Simulation summary

ωB97X-D3(BJ) predicts that the gas-phase abstraction Ru(PhEt)(chd) + H → Ru(cyclo[C(CHCH3)CHCHCHCHCH])(chd) + H2 (PhEt: ethylbenzene, chd: 1,3-cyclohexadiene) has a partial atomic charge (Hirshfeld) on Ru in product 1 of 0.33 e, an interatomic distance for the second product's new H-H bond of 0.76 angstrom and a Mayer bond order of the newly formed hydrogen–hydrogen bond in the second product of 1.00.